Simulation summary

| Formula | Symmetry | System | Theory | Remark | Net moment [μB/atom] |
|---|---|---|---|---|---|
| Ni3Sn-type Ni$_3$In | - | -1.6% [0001] uniaxial strain | HSEsol | - | 0.4 |
| Mn$_{12}$Si$_5$ | R32 | - | WC | - | 1.6 |
| MoMnIr$_6$ | P$\bar{6}$m2 | - | hybrid DFT (HSE06) | not the ground state | 0.4 |
| Hf2VS2Se4 | Cm | - | rev-vdW-DF2 | - | 0.1 |
| Ti$_4$CoCu$_8$Al$_3$ | P4/mmm | under 4 GPa | r²SCAN+rVV10 | - | 0.3 |
| Pt$_2$VS$_6$ | C2/m | with the lattice vectors of Pt$_2$TaS$_6$ | rVV10 | - | 0.1 |
| Li5RhO4 | C2/m | - | DFT (r2SCAN) | - | 0.2 |
| Mn$_7$Ru | Im$\bar{3}$m | - | PBEsol+SOC | - | 1.1 |